Computed values

triclinic MgGe2O5 (P-1) by DFT (r2SCAN) -> static dielectric constant 11.9
cubic Gd2O3 by DFT-PBEsol -> static dielectric constant 15.5 [measured: static permittivity = 14 (cubic anti-bixbyite)]
Ti3O3N2 (Cm) by DFT (r2SCAN) -> static dielectric constant 39.3
dittmarite-type KNiPO4·H2O by r2SCAN+U and HSE06 -> static dielectric constant 7.1
rhombohedral GdCuO3 (gadolinium copper oxide) (R-3c) by r2SCAN and HSE06 -> static dielectric constant 35.7
orthorhombic Rb2CuCl4 (rubidium copper chloride) (Cmce) by r2SCAN+rVV10 and HSE06 -> static dielectric constant 6.0
tetragonal Ca2ZrF8 (calcium zirconium fluoride) (I-42m) by DFT (r2SCAN) (remark: has imaginary modes) -> static dielectric constant 12.3
Ba3Y(BO3)3 (R-3) by DFT (r2SCAN) -> static dielectric constant 11.4
monoclinic Sr2YWO6 (strontium yttrium tungsten oxide) (C2/m) by r2SCAN+U and HSE06 -> static dielectric constant 26.2
Sr5Al2As6 (Pbam) by r2SCAN and r2SCAN+rVV10 -> static dielectric constant 15.6
Sr5Se4S (I4/mmm) by r2SCAN and r2SCAN+rVV10 -> static dielectric constant 10.3
monoclinic Sr2InRuO6 (strontium indium ruthenium oxide) (P21/c) by r2SCAN and HSE06 -> static dielectric constant 20.0
In7AlSb8 (F-43m) by r2SCAN and r2SCAN+rVV10 -> static dielectric constant 16.3
anhydrite (CaSO4) (Cmcm) by DFT (r2SCAN) -> static dielectric constant 6.6 [measured: static permittivity = 6.5 (anhydrite, at MHz frequencies)]
double perovskite WCuSr2O6 by r2SCAN and HSE06 -> static dielectric constant 22.7
half-Heusler NiZrGe by DFT (r2SCAN) -> static dielectric constant 23.3
orthorhombic Mg6Sn2Si (magnesium tin silicide) (Immm) by DFT (r2SCAN) -> static dielectric constant 21.6
Ag3SnF7 (Cm) by DFT (r2SCAN) -> static dielectric constant 10.0
SrAgSbSe3 (P21/m) by r2SCAN and r2SCAN+rVV10 -> static dielectric constant 107.0
monoclinic GeP by r2SCAN and r2SCAN+rVV10 -> static dielectric constant 12.2
tetragonal Cu2CrSe4 (copper chromium selenide) (I-42m) by r2SCAN and r2SCAN+rVV10 -> static dielectric constant 11.7
Cs2Hg3Sn2S8 (P-1) by r2SCAN and r2SCAN+rVV10 -> static dielectric constant 11.0
Cu3TaTe3Se (R3m) by r2SCAN and r2SCAN+rVV10 -> static dielectric constant 8.6
orthorhombic Ba2MnSe3 (barium manganese selenide) (Pnma) by r2SCAN+rVV10 and HSE06 -> static dielectric constant 11.1
CaBiCoO5 (P21/c) by r2SCAN+U and HSE06 -> static dielectric constant 12.1
GeBr2F10 (P21/c) by r2SCAN and r2SCAN+rVV10 -> static dielectric constant 5.6
BaCaMgAsP (Cmc21) by r2SCAN and r2SCAN+rVV10 -> static dielectric constant 16.1
monoclinic Ti2WO6 (titanium tungsten oxide) (C2/m) by r2SCAN+U and HSE06 -> static dielectric constant 58.8
Zn2Fe3CrO8 (R-3m) by r2SCAN+U and HSE06 -> static dielectric constant 13.4
hexagonal CoCN2 (P63/mmc) by r2SCAN and HSE06 -> static dielectric constant 10.6
orthorhombic SnAsO4F (Pnma) by DFT (r2SCAN) -> static dielectric constant 7.0
rhombohedral Cs4CaMg3F12 (cesium calcium magnesium fluoride) (R-3m) by DFT (r2SCAN) -> static dielectric constant 6.7